Simulation summary

hybrid DFT (HSE06) run on monoclinic hafnium oxide in No. 14, copper-indium pair (Cu_i–In_Hf), charge +1, spin 1/2, about C1 symmetry, nucleus: Hf with 7 O at 2.04 to 2.25 Å, 3.78 Å from the atom with the most spin finished: net unpaired spin inside the atomic Voronoi polyhedron = 0.003 electrons, atomic d spin population ρ_d (PAW sphere) = 0.002 electrons
r2SCAN on HSE06 geometries run on 3C-silicon carbide in No. 216, vacancy-boron pair (V_Si–B_Si), 3C polytype, charge -1, spin 1, about Cs symmetry, nucleus: C with 1 B at 1.66 Å and 2 Si at 1.88 Å, 3.58 Å from the atom with the most spin (remark: the ground state is unsure; may be spin-contaminated) finished: net unpaired spin inside the atomic Voronoi polyhedron = -0.484 electrons